According to LAK on r2SCAN geometries, a Ga atom (bonded to 4 O; 3.47 Å from the defect) at an O vacancy holding one H (charge +1; as H on metal; the missing O was bonded to 2 In and 2 Zn; nearest metals In at 2.2 Å, Zn at 2.3 Å, Zn at 3.2 Å, In at 3.3 Å and Ga at 3.5 Å) in a-InGaZnO4 at a low density of 5.24 g/cm³ (remark: such values missed their lab check; a learned potential made the glass; includes a lasting rearrangement of the glass) has a NQCC C_Q for Ga-71 of 16.9 MHz.
At the LAK on r2SCAN geometries level, a Ga atom (bonded to 4 O; 3.53 Å from the defect) at an O vacancy holding two H (charge 0; as two H on metals; the missing O was bonded to 1 In, 1 Ga and 2 Zn; nearest metals In at 1.9 Å, Zn at 2.4 Å, Zn at 2.4 Å, Ga at 2.7 Å and Zn at 3.4 Å) in amorphous In-Ga-Zn oxide (In:Ga:Zn = 1:1:2) (remark: such values missed their lab check; a learned potential made the glass; includes a lasting rearrangement of the glass) shows a NQCC C_Q for Ga-71 of 26.1 MHz.
At the r²SCAN level, a Ga atom (bonded to 4 O and 1 H; to 4 O without the defect; 1.87 Å from the defect) at an O vacancy holding two H (charge 0; as two H on metals; the missing O was bonded to 3 In and 1 Zn; nearest metals Zn at 2.1 Å, In at 2.2 Å, In at 2.3 Å, In at 2.5 Å and Zn at 3.1 Å) in amorphous In-Ga-Zn oxide (In:Ga:Zn = 4:2:3) (remark: such values missed their lab check; a learned potential made the glass) shows a NQCC C_Q for Ga-71 of -7.2 MHz and an asymmetry parameter of the nuclear quadrupole interaction of 0.73.
According to r²SCAN, a Ga atom (bonded to 5 O; 3.91 Å from the defect) at an O vacancy (charge 0; the missing O was bonded to 1 In, 1 Ga and 1 Zn; nearest metals Ga at 1.4 Å, Zn at 2.0 Å, In at 2.0 Å, In at 3.3 Å and Zn at 3.4 Å) in a-In–Ga–Zn–O with cation ratio In:Ga:Zn = 2:3:1 (remark: such values missed their lab check; a learned potential made the glass) has a NQCC C_Q for Ga-71 of -9.0 MHz and an asymmetry parameter of the nuclear quadrupole interaction of 0.30.